DFT results

Formula	Space group	Case	Theory	Remark	Result
second transition state in the aqueous cleavage of the Si-O bond of Si(CH3)2(OH)-OSi(OH)3 (a cluster model of a low-k organosilicate) by F⁻	-	3 further explicit waters, etchant at 1 mol/L, associative path; at this point: Si-O breaks	ωB97M-V/SMD//B3LYP-D4	-	bond order (Wiberg) of the Si–O linkage to the departing fragment 0.22; q$_{IAO}$(central Si) 1.73 e; net atomic charge of the leaving O from IAO population analysis -1.04 e
H_i in a-Ga$_2$O$_3$	-	180-atom model no. 5, E$_F$ = E$_{CBM}$, chemical potential from ½H$_2$	HISS	a learned potential made the glass; not checked against measurements	lowest defect formation energy over all sites, charge state +1 0.10 eV
the reaction SiH3CH3* → SiH2CH3* + H* on Ru/Si-terminated CsCl-type RuSi(110) precovered with 13.4 O per nm²	-	0.97 nm² cell	rev-vdW-DF2	the layer has a lower arrangement that the search missed; the surface itself rearranges; counts from the reactant's rearranged layer; the top may be too high, as its layer is in a higher form than the reactant's; may include a further rebuilding of the surface; the barrier may be too low, as DFT didn't follow the whole path	silicon-hydrogen distance in the activated complex (bond being broken) 1.79 Å; magnitude of the TS imaginary frequency with the slab atoms held fixed 125 1/cm; net charge on the adsorbate at the saddle point (Bader partitioning) 0.16 e; ZPE difference between transition state and initial state -0.01 eV
Si vacancy near the interface of a HfO$_2$/SiO$_2$ stack on Si(110)	-	0.8 Å into the Si from interface 1, the upper (110) face of Si against SiO2, at a site bonded to 1 O + 3 Si	HISS	one site in one model; shallow levels aren't counted; includes a wider rearrangement of the stack	charge state of lowest formation energy with E$_F$ at the silicon valence band edge 1 e; q(E$_F$ = E$_C$), Si 0.00 e
ordered Hf$_{0.5}$Zr$_{0.5}$O$_2$	Pc	Al–N defect pair (Al$_\text{Hf}$–N$_\text{O}$), polar orthorhombic phase, Hf and Zr in alternate (001) planes, charge +3, spin 1/2, on the O site with 2 Hf and 1 Zr at a mean 2.11 Å, about C1 symmetry, nucleus: Zr with 7 O at 2.05 to 2.32 Å, 3.11 Å from the atom with the most spin	HSE06	the isotropic part is numerically unsure by about 3 MHz; the isotropic part lacks core polarization	⁹¹Zr isotropic hyperfine coupling constant -13.8 MHz
Mo(110) (clean)	-	band of the C-H stretch of CH3 bonded to N (the higher in wavenumber of 2 such; 2 modes per cell) at the reacting site after the step SiMe3(NMe2) → SiMe3* + NMe2*, simulation cell of 1.1 nm²	PBEsol	the product may have lower forms	average bond length for the stretching mode 1.112 Å
AlNi	Pm$\bar{3}$m	K diffusion via vacancies, on the Al sublattice, in a pair with one Al vacancy	RPBE on r2SCAN geometries	not checked against measurements; activation energies built on it missed their lab check	E$_m$ (3D) 2.27 eV; energy of the highest solute–vacancy exchange transition state above the lowest-energy solute–vacancy pair 2.27 eV
an extra Ni atom in amorphous Zr2Al2O7	-	charge 0, mean over cells' lowest sites	r²SCAN	this method missed its lab check; a learned potential made the glass; charge or spin leaves the guest in some cells	nearest-neighbor distance of Ni 1.93 Å